Simulation summary

## (110) IrVNbTi surface [F-43m, #216], 10.9 Å thin film
HSE12s results
density of states within about 0.2 eV of the Fermi energy: 0.641 states/eV per atom

## RhTeS2 [R-3m, #166]
BEEF-vdW results
density of states within about 0.2 eV of the Fermi energy: 0.316 states/eV per atom
mean carrier speed at the Fermi energy: 5.876 10⁵ m/s

## (100) PtCuSrGe2 surface [I-4m2, #119], 12.9 Å thin film
optB86b-vdW results
density of states within about 0.2 eV of the Fermi energy: 0.464 states/eV per atom

## RhNi2Te6 [P-31m]
r2SCAN+rVV10 results
density of states within about 0.2 eV of the Fermi energy: 0.377 states/eV per atom

## Li2SiTeO6 [R3, #146], vanadium dopant on a Te site, site fraction 1/7
r²SCAN results
net magnetic moment of the simulation cell (spin only): 1 Bohr magnetons
largest local magnetic moment (spin contribution): 0.208 Bohr magnetons

## Ti2TaAl3 [Cmmm], (010) surface, 11.9 Å film
optB88-vdW results
work function φ: 4.2 eV

## CuGeP2 [I-42d, #122]
r²SCAN results
a: 5.321 angstrom
c: 10.50 angstrom
ρ_calc: 4.427 g/cc
mean nearest-neighbor separation: 2.272 angstrom
shortest interatomic contact: 2.248 angstrom

## Co3FeSc2 [R-3m, #166], Ti dopant on a Sc site, site fraction 1/8
GGA-PBEsol results
substitution energy E_sub: 0.1 eV

## HfTa2Si2 [P4/mbm], neutral Ta vacancy, 30-atom cell, from the pure elements
r2SCAN+SOC results
E_f: 3.0 eV

## Hg2MgSTeSe [Cm, #8]
r2SCAN-L results
remark: doubtful: the gap is so narrow that the bands may be crossed or inverted
calculated energy gap: 0.1 eV

## Sc4InAl2N7 [Cm], neutral N vacancy (site 3 of 7), 42-atom cell, from the pure elements
r²SCAN results
E_f: 4.4 eV

## HfSn2SiO6 [R3, #146], free-standing 2D crystal, 4 ML
r²SCAN results
calculated smallest direct gap: 3.302 eV

## In8Te3Se4S [P3m1], neutral Te vacancy (site 3 of 3), 48-atom cell
r2SCAN+D3(BJ) results
mean radial displacement of the defect's first coordination shell (positive outward): -0.467 angstrom
maximum host-atom displacement: 0.482 angstrom

## InTi3N2 [P63/mmc, #194], neutral In-on-Ti antisite defect (6-fold site), supercell size: 48 atoms
GGA-PBEsol results
density of states within about 0.4 eV of the Fermi energy: 0.531 states/eV per atom

## Ag2HgI4 [I-42m], (101) surface, 17.0 Å film
HSE results
mean nearest-neighbor separation: 2.805 angstrom
extent of the slab's atomic coordinates along the surface normal: 16.38 angstrom
shortest interatomic contact: 2.755 angstrom

## (10-11) Os2SrO6 surface [P-31m, #162], 10.2 Å thin film
DFT-LDA results
work function φ: 4.8 eV

## Ti4Al5 [I4/mmm], neutral He interstitial, 27-atom cell, Al-rich
HSE results
remark: doubtful: it includes the strain energy of another functional's geometry
E_f: 2.4 eV

## Bi2NiAu [P-3m1, #164]
r2SCAN+rVV10 results
density of states within about 0.2 eV of the Fermi energy: 0.442 states/eV per atom
mean carrier speed at the Fermi energy: 6.520 10⁵ m/s

## Fe2TiTa5 [P-4m2, #115]
r2SCAN+rVV10 results
cell volume per atom: 16 Å3/atom

## Al2SrGe2O8 [P-3, #147]
GGA-PBEsol results
E_form: -2.5 eV atom⁻¹

## VCaRbI4Cl2 [C2, #5]
HSE results
largest local magnetic moment (spin contribution): 1.956 Bohr magnetons

## Ga5U3 [Cmmm, #65]
GGA-PBEsol results
a: 8.048 angstrom
lattice constant b: 9.069 angstrom
c: 3.860 angstrom

## Sn4CuPd [Fmmm, #69]
BLYP results
density of states within about 0.4 eV of the Fermi energy: 0.424 states/eV per atom

## (001) AlInTe3 surface [P21/c, #14], 11.1 Å thin film
PBEsol+D3(BJ) results
remark: doubtful: it includes the strain energy of another functional's geometry
surface energy σ: 0.6 J m-2